First-principles data

amorphous phase of In-Ga-Zn-O with 2:1:3 cation stoichiometry, O atom (bonded to 2 In, 1 Ga and 1 Zn; 3.16 Å from the defect) at an O vacancy (charge +2; the missing O was bonded to 3 In and 1 Zn; nearest metals In at 2.1 Å, In at 2.4 Å, In at 2.7 Å, Zn at 2.8 Å and Zn at 3.4 Å) / LAK on r2SCAN geometries (remark: such values missed their lab check; a learned potential made the glass; includes a lasting rearrangement of the glass) / nuclear quadrupole coupling constant C_Q of ¹⁷O: 1.55 MHz
one N atom on free-standing graphene with a divacancy whose 4 rim atoms are replaced by O / r2SCAN+rVV10 (remark: not checked against measurements; roughly relaxed, and needn't be a minimum or a saddle) / energy with respect to the isolated atom, constrained at the neck of the widest channel: 3.89 eV
Si0.5Ge0.5(100) with every Si–Ge dimer saturated by OH (on Si) and H (on Ge), adjacent dimers in a row oppositely oriented, C atom (in C8H25HfN4; bonded to 3 H and N; C-N 1.46 Å; one of 2 alike) of reacted Hf(NMe2)4 (turned into C8H25HfN4 (with H from the slab, on O)), 0.82 nm⁻² coverage / PBEsol ΔSCF on r2SCAN+rVV10 geometries (remark: its lab check passed, but had no case like this; one random arrangement of the alloy; other products may be lower) / binding energy Eb of the carbon 1s level with respect to the vacuum level of the surface without adsorbates (calibrated to one measured line): 289.57 eV
gas-phase protonolysis TS for MoF6 + CH3C(O)OH → Mo(CH3C(O)O)F5 + HF, on the singlet surface / ωB97X-D3(BJ) / breaking molybdenum–fluorine bond distance: 2.80 angstrom / Mo-F Mayer bond order (breaking bond): 0.21 / breaking hydrogen–oxygen bond distance: 1.61 angstrom / H-O Mayer bond order (breaking bond): 0.12 / Mo···O separation in the nascent bond: 1.89 angstrom / Mayer bond order of the developing molybdenum–oxygen bond: 0.90
OH-terminated amorphous SiO2 (4.1 OH nm⁻²), O atom (in C2H7O2Si; bonded to H and Si; donating an H bond to O) of the adsorbed product of the step O-SiMe(OMe)2* + H2O → O-SiMe(OH)(OMe)* + MeOH (earlier: SiMe(OMe)3 binds at O-H and loses OMe as MeOH), 0.69 nm⁻² coverage / HSE06 ΔSCF on r2SCAN+rVV10 geometries (remark: its lab check passed, but had no case like this; one small patch, and a learned potential made the glass; the surface is metastable, as it has a lower form; the product may have lower forms) / binding energy Eb of the oxygen 1s level with respect to the vacuum level of the surface without adsorbates (calibrated to one measured line): 537.90 eV / O 1s BE shift from the substrate signal: -0.27 eV
a 3-atom Co cluster on Si(111), with one CH3 on each top Si atom, unreacted with the surface / rev-vdW-DF2 (remark: the same calculation in r2SCAN+rVV10 missed its lab check; may include a change of the surface itself; an atom lies within the surface; the lowest form lies wholly beneath the top layer; the two forms lie at unlike depths, so it's no preference of shape; the flat form isn't level) / energy of the non-flat (heaped or upright) geometry referenced to the flat-lying geometry: 3.62 eV
OH-terminated 4H-SiC(0001), one OH per outermost Si atom, ordered monolayer of the silanetriol C12H12O3Si (O-H* + R-Si(OH)3 → O-Si(OH)2R* + H2O, R = biphenyl-4-yl) / optB88-vdW on rev-vdW-DF2 geometries (remark: not checked against measurements; on the hexagonally stacked one of this polytype's two terraces; the silanes aren't cross-linked; a small difference, which magnifies errors; at one density or more, a packing that reacted further is lower, so the layer may not last) / ΔE per added molecule (4.07 → 4.88 molecules/nm², ΔE < 0 favorable): 4.5 eV
hexagonal MoP (molybdenum phosphide) (space group P-6m2), P-site Si (Si_P) / DFT-r2SCAN (remark: not checked against measurements) / defect formation energy of dissolved Si, chemical potentials fixed by bulk Si and bulk P: 0.80 eV
Ag diffusion along the coincidence interface of Cu(111) with two sheets of graphene, cell matching 12:13, misorientation 16.1°, strain on graphene -1.5%/-1.5% / r2SCAN+rVV10 (remark: the same calculation in r2SCAN missed its lab check; an idealized interface) / diffusion barrier of the Ag_CuV_Cu pair along [-101]: 0.74 eV / diffusion barrier of the Ag_CuV_Cu pair along [1-21]: 0.74 eV / barrier to silver migration by an interstitial or interstitialcy mechanism along [-101]: 0.73 eV / barrier to silver migration by an interstitial or interstitialcy mechanism along [1-21]: 0.73 eV
β-phase Ga2O3 (010) facet with a hydroxyl layer of 5.8 terminally bound and 5.8 bridge-bonded OH per nm², C atom (in C9H21O3Ti; bonded to H, O and 2 C; C-O 1.41 Å, C-C 1.52 Å) of the adsorbed product of the step O-H* + Ti(OiPr)4 → O-Ti(OiPr)3* + iPrOH, 0.73 nm⁻² coverage / PBEsol ΔSCF on r2SCAN+rVV10 geometries (remark: its lab check passed, but had no case like this; the product may have lower forms) / binding energy Eb of the carbon 1s level with respect to the vacuum level of the surface without adsorbates (calibrated to one measured line): 291.96 eV
amorphous In-Ga-Zn oxide (In:Ga:Zn = 1:2:1), Ga atom (with a share of the trapped electrons; neighbours O at 1.85, 1.92 and 1.97 Å; nearest metal Zn at 2.44 Å; 1.44 Å from the defect) at an O vacancy with one H 2.4 Å away (charge -1; as H on metal; the missing O was bonded to 3 Ga; the metals nearest to the vacant site are Ga at 1.4 Å, Zn at 2.0 Å, Ga at 2.3 Å, Zn at 3.0 Å and Ga at 3.2 Å) / LAK ΔSCF on r2SCAN geometries (remark: not checked against measurements; a learned potential made the glass; metals trap two of the electrons, and in HSE06 such forms are almost never as stable as charge +1; without the cell's charged background, about 0.2 eV higher per unit of positive charge) / Ga 2p binding energy relative to the average for gallium in the defect-free film: -0.59 eV
hydrogen-doped cubic SrTiO3 (space group Pm-3m), 1.23% O-site substitution, 6.2×10²⁰ cm⁻³, periodic charge-neutral doping, pristine r2SCAN lattice constants, SOC not included / LAK on r2SCAN geometries (remark: not checked against measurements) / M_rms·V_cell for dopant scattering of electrons (q = 0.54 Å⁻¹, states 0.04 eV from Ec): 5 eV Å³
a Si dangling bond (backed by two Si and one O) near the interface of SiO2 on Si(001) (model 3), 0.7 Å into the Si from interface 2, total charge 0, reaction: Si• + H2O → Si-OH + H / DFT-r2SCAN (remark: one path at one site in one model; the bonds that change differ from those named; the released atom ends up bonded, not free; only one step of a longer route, starting from an intermediate; not checked against measurements) / apparent activation energy relative to the separated neutral dangling bond and gas-phase H2O: 0.79 eV
one excess Ge atom in hydrogenated a-Si with 10% H, EF = Eg/2 above the VBM / HSE06 on r2SCAN geometries (remark: not checked against measurements; a learned potential made the glass; no lower charge was tried) / energetically favoured charge state: 0.00 e
YAG (YAG), Y-site Sr (Sr_Y), each chemical potential set to the energy per atom of the pure element / r2SCAN with HSE06 band edges (remark: not checked against measurements) / E_form (EF at midgap): 3.17 eV / most stable charge state with the Fermi level at midgap: -1 e
charge-compensated Al/Gd co-doped polar orthorhombic HfO2 (Pca2_1) with Al on 6.25% and Gd on 6.25% of cation sites and vacancies on 3.12% of O sites, zero pressure, one Hf28Al2Gd2O62 SQS / r2SCAN+rVV10 (remark: the polar phase is strongly distorted) / Z*(Al), mean: 3.31 e / Z*(Hf), mean: 5.14 e / Z*(Gd), mean: 4.00 e / Z*(O), mean: -2.56 e